{"compound": "HfZr2Se6", "space_group": "P-31m", "method": "r2SCAN+rVV10 shifted to the HSE06 gap", "refractive index at long wavelengths": 3.18, "electronic permittivity": 10.1, "refractive index at 589 nm": 4.57, "birefringence at long wavelengths": 0.512, "birefringence at 589 nm": 0.968, "onset of direct absorption at 1 per μm [eV]": 1.92}
{"compound": "NaRaBS3", "space_group": "C2/m", "method": "r²SCAN", "electron density of states mass [m_e]": 1.7, "effective density of conduction states at 300 K [per cm³]": 5.7e+19, "distance to the next conduction band [eV]": 0.28, "hole mass [m_e]": 1.3, "hole density of states mass [m_e]": 2.0, "effective density of valence states at 300 K [per cm³]": 7.2e+19}
{"compound": "C6H10FNO4", "space_group": "P-1", "method": "r2SCAN+rVV10", "formation energy [eV per atom]": -0.59}
{"compound": "TaCoNi2", "space_group": "Pmmn", "method": "r²SCAN", "mean Bader basin volume (Ta) [Å³]": 12.7, "mean Bader basin volume (Co) [Å³]": 11.7, "mean Bader basin volume (Ni) [Å³]": 12.0}
{"compound": "Ca3Al2TiSi3O13F2", "space_group": "P-1", "method": "r²SCAN", "electron effective mass [electron masses]": 2.10}
{"compound": "La3IrSb", "space_group": "Pnma", "method": "r2SCAN+rVV10", "states at the Fermi level per eV per atom of its element (La 5d)": 0.97, "states at the Fermi level per eV per atom of its element (La 4f)": 0.098, "states at the Fermi level per eV per atom of its element (Ir 5d)": 0.14, "states at the Fermi level per eV per atom of its element (Sb 5s)": 0.012, "states at the Fermi level per eV per atom of its element (Sb 5p)": 0.14}
{"compound": "CeGdO2Br2", "space_group": "P4mm", "method": "r2SCAN+rVV10 shifted to the HSE06 gap", "onset of direct absorption at 1 per μm [eV]": 4.07, "calculated onset above band gap [eV]": 0.69, "onset of direct absorption at 10 per μm [eV]": 7.24, "direct absorption at 589 nm [per μm]": 0.00, "efficiency of an ideal solar cell 0.5 μm thick by direct absorption [%]": 0.3}
{"compound": "Ta2Co2Pd", "space_group": "P4/mbm", "method": "r²SCAN", "formation energy [eV per atom]": -0.21}